ZrO2 [Pca21], S substituting for O (3-fold site), 1 in 16 by r²SCAN => lattice constant a 5.354 Å, lattice constant b 5.154 Å, lattice constant c 5.130 Å, mean distance from the doped site to its 3 nearest neighbours 2.438 Å, change in volume per atom 3.376 %
ordered HfSn0.5Ge0.5O4 [Pm, monoclinic] by GGA-PBE => calculated band gap 2.45 eV
calcium nitride chloride [R-3m, rhombohedral], O atom occupying a N lattice site (ON), 1 in 7 by GGA-PBE (remark: doubtful: it includes the strain energy of another functional's geometry) => substitution energy -2.16 eV
PtPBr [P3m1, trigonal] by PBE+D3(BJ) => lattice constant a 3.509 Å, lattice constant c 5.899 Å, density 8.076 g/cm³, mean distance to the nearest neighbour 2.484 Å, mean spacing of the layers 5.899 Å
PdNi [R-3m], (10-11) surface, 7.0 Å film by r²SCAN => work function 4.76 eV
LaY [P-6m2, hexagonal], (11-20) slab, 8.9 Å film by vdW-DF-C09 (remark: doubtful: it includes the strain energy of another functional's geometry) => surface energy 1.22 J/m2
YScInN3 [I4mm, tetragonal], neutral N vacancy (VN) (next to 1 In, 4 Sc and 1 Y), 30-atom cell, from the pure elements by PET-OMat-S (machine-learned potential) => formation energy 2.25 eV
IrPtSi2 [P2_1/m, monoclinic], neutral Ir vacancy (VIr), 32-atom cell, from the pure elements by PET-OMat-S (machine-learned potential) => formation energy 2.35 eV